Computed values

| compound | space group | case | functional | remark | energy of substitution [eV] |
|---|---|---|---|---|---|
| Al2TaZn | P4/mmm | molybdenum dopant on a tantalum site, 1 out of 8 | r2SCAN+D3(BJ)-ATM | - | 0.40 |
| Cr2GaC MAX phase | P63/mmc | Co substituting for Cr, 1 in 16 | MACE-MPA-0 (machine-learned potential) | - | 0.48 |
| FePt2Sn4 | P-1 | nickel dopant on an iron site, 1 out of 4 | MACE-MPA-0 (machine-learned potential) | - | -0.81 |
| tetradymite-type Sb2SeTe2 | - | molybdenum dopant on an antimony site, 1 out of 14 | LDA | doubtful: it includes the strain energy of another functional's geometry | 1.27 |
| KTe2Tl | I4/mcm | arsenic dopant on a tellurium site, 1 out of 16 | optPBE-vdW | doubtful: it includes the strain energy of another functional's geometry | 1.44 |
| NbW3Se5Te3 | P3m1 | P substituting for Se (site 3 of 5), 1 in 15 | PET-OMAD-S (machine-learned potential) | doubtful: it includes the strain energy of another functional's geometry | 0.86 |
| SrY2Al9 | R-3m | Ba substituting for Sr, 1 in 4 | SevenNet-0 (machine-learned potential) | - | 0.04 |
| In6Pt | P4/mmm | iron dopant on a platinum site, 1 out of 4 | LDA | - | 1.77 |